Task: estimate the r2SCAN meta-GGA result for cubic gold (Au) (Fm-3m) (under [110] uniaxial tensile stress).
Answer: shortest Au–Au bond length at peak stress among bonds present in the unstrained crystal 2.9 Å and longest Au–Au bond length at peak stress (bonds as defined in the unstrained crystal) 3.04 Å